Simulation summary

PBEsol on r2SCAN geometries predicts that an added Cu atom in a-Ru₅₀Ti₅₀ (seeded in the largest open-volume sites and relaxed, site-averaged) (remark: not checked against measurements; a learned potential made the glass; some hops don't start from their lowest state; the glass settled further at some sites) has a solution energy at the easiest hop's saddle against bulk Cu of 1.21 eV.
RPBE on r2SCAN geometries gives an added Al atom in a-Cu₅₀Zr₅₀ (seeded in the largest open-volume sites and relaxed, site-averaged) (remark: not checked against measurements; a learned potential made the glass; other atoms move most in some hops) a solution energy at the easiest hop's saddle against bulk Al of 0.40 eV.
PBEsol on r2SCAN geometries gives an added Na atom in a-Cu₅₀Ta₅₀ (seeded in the largest open-volume sites and relaxed, site-averaged) (remark: not checked against measurements; a learned potential made the glass; some hops end in hardly any well) a solution energy at the easiest hop's saddle against bulk Na of 3.67 eV.
RPBE on r2SCAN geometries predicts that an added Al atom in a-Ni₅₅W₄₅ (seeded in the largest open-volume sites and relaxed, site-averaged) (remark: not checked against measurements; a learned potential made the glass; other atoms move most in some hops) has a solution energy at the easiest hop's saddle against bulk Al of 1.63 eV.
RPBE on r2SCAN geometries gives an extra W atom in amorphous Ni60Nb40 (relaxed from the largest voids, mean over sites) (remark: not checked against measurements; a learned potential made the glass; other atoms move most in some hops) a solution energy at the easiest hop's saddle against bulk W of 2.48 eV.
PBEsol on r2SCAN geometries predicts that an added Zr atom in a-Ru₅₀Ta₅₀ (seeded in the largest open-volume sites and relaxed, site-averaged) (remark: not checked against measurements; a learned potential made the glass; some hops end in hardly any well) has a solution energy at the easiest hop's saddle against bulk Zr of 2.10 eV.